With PET-OMat-S (machine-learned potential), we obtain for Fe2PtNi9 (P-3m1) a C44 of 76.01 GPa.
With rVV10, we obtain for ThS3 (P21/m) an isotropic shear modulus μ (Hill approximation) of 17.51 GPa, an isotropic Young's modulus in the Voigt–Reuss–Hill (VRH) scheme of 45.30 GPa, a frequency of the highest optical mode at Γ in the computed cell of 472.7 cm⁻¹ and a Poisson's ratio (Voigt–Reuss–Hill average) of 0.293.
With DFT-PBEsol, we obtain for a (110) slab of CoPt2Ni (Pmmm) (8.6 Å thick) a density of states within about 0.2 eV of the Fermi energy of 1.175 states/eV per atom, a spin polarization around the Fermi energy of -59.13 % and a largest atomic spin magnetic moment of 2.041 Bohr magnetons.
With DFT-PBE, we obtain for SnGe2O6 (C2) a ΔHf of -1.5 eV atom⁻¹.
Calculations on a (100) slab of MnP-type palladium monosilicide (Pnma) (8.3 Å thick) with DFT-PBEsol yield an E_surf of 1.8 J m-2.
With DFT-PBEsol, we obtain for the (100) surface of Zr2CN (P4/nmm) (4.9 Å film) a density of states within about 0.2 eV of the Fermi energy of 0.567 states/eV per atom.
Calculations on a freestanding sheet of vanadium diselenide (P-3m1) (3L) with DFT (LDA) (remark: not the ground state) yield a density of states within about 0.2 eV of the Fermi energy of 0.764 states/eV per atom and a largest atomic spin magnetic moment of 0.000 Bohr magnetons.
Calculations on ordered Ga0.8Al0.2As (Cm) with vdW-DF yield a harmonic mean of the directional hole effective masses of 0.082 mₑ.
Calculations on Cd2PI (R3m) with DFT-PBEsol yield a volume per atom of 31 Å³/atom.
Calculations on HfSn3S8 (R-3m) with DFT-PBE yield a lattice parameter a of 7.456 angstrom and a lattice constant c of 18.13 angstrom.
Calculations on a neutral arsenic antisite on the aluminum site (site 1 of 2) in Al2BAs3 (P3m1) (24-atom supercell, elemental reference states) with DFT-r2SCAN (remark: doubtful: it includes the strain energy of another functional's geometry) yield a formation enthalpy of 2.6 eV.
With DFT-PBEsol, we obtain for a (11-20) slab of TaWN2 (P3m1) (6.1 Å thick) a mean nearest-neighbour distance of 1.967 angstrom, a slab thickness between the outermost nuclei of 4.931 angstrom and a minimum interatomic distance of 1.926 angstrom.
Calculations on an antimony-on-niobium substitution in NbMoS4 (P-6m2) ((0001)-oriented, in-plane biaxial strain of +3%, 1 of 4 sites doped) with PET-OMat-S (machine-learned potential) (remark: doubtful: it includes the strain energy of another functional's geometry) yield a ΔE_sub of 4.8 eV.
With GFN1-xTB (tight binding), we obtain for SiC3 (Imm2) an isotropic shear modulus μ (Hill approximation) of 207.6 GPa, an isotropic Young's modulus in the Voigt–Reuss–Hill (VRH) scheme of 506.3 GPa, an alloy formation energy referenced to the P63/mmc phases of silicon and carbon of 503.9 meV per atom, a Poisson's ratio (Voigt–Reuss–Hill average) of 0.219, an empirically predicted hardness HV of 31.35 GPa and a longitudinal sound velocity vl (polycrystalline) of 13.46 km/s.
With PBE+D3, we obtain for a freestanding sheet of α-tin monoxide (2L) a calculated smallest valence-to-conduction band gap at the same k-point of 2.279 eV. As measured, bulk SnO (P4/nmm) has a smallest direct gap of 2.27 eV.
With DFT-PBEsol, we obtain for a (100) slab of ordered Ge0.5Si0.5O2 (Pmn2_1) (8.3 Å thick) an ionization potential (IP) of 6.9 eV.